First-principles data

compound	space group	system	theory	remark	result	experiment
face-centered cubic Ag	-	-	LDA	-	ħω_p (directional average) 9.462 eV; direction-averaged ρλ 8.164 10⁻¹⁶ Ω m²	plasma energy 9 eV
TiAsCl	P3m1, no. 156	two-dimensional (2D) nanosheet, layer count 3	HSEsol	doubtful	E_vac − E_VBM 4.60 eV	-
BaSr3	Fm-3m, no. 225	-	PBE	-	D(E) averaged from about 0.4 eV below to about 0.4 eV above EF 1.449 states/eV per atom	-
CaZn2Si2	Imm2	(100) surface, 8.2 Å film	PBE+D3(BJ)	-	D(E) averaged from about 0.2 eV below to about 0.2 eV above EF 0.352 states/eV per atom	-
BeOs2Si	Fm-3m, no. 225	-	MACE-MPA-0 (machine-learned potential)	-	formation energy per atom -0.30 eV/atom	-
CsCl-type HfCo (110) surface	-	11.2 Å thick film	PW91	doubtful	near-EF spin polarization 13.82 %	-
Ga7Te10	R32, no. 155	silicon dopant on a gallium site (Si(Ga)) (site 1 of 3), 1 out of 14	PBE	-	substitution energy 1.56 eV	-
ScInN2 (001) surface	I4_1/amd, no. 141	4.5 Å thick film	PBEsol	-	E_vac − E_VBM 3.84 eV	-
Mg2CdZnO4 (110) surface	P4mm, no. 99	11.1 Å thick film	PBEsol	-	calculated energy gap 0.87 eV	-
GaAlAsSb	Pm, no. 6	-	PBE	-	bulk modulus K 53 GPa	-
ZrO2 (100) surface	Pca2_1, no. 29	10.5 Å thick film	RPBE	-	E_vac − E_VBM 7.14 eV	-
HfZrO4	I41/a	(110) surface, 7.1 Å film	HSE03	-	calculated smallest direct gap 5.002 eV	-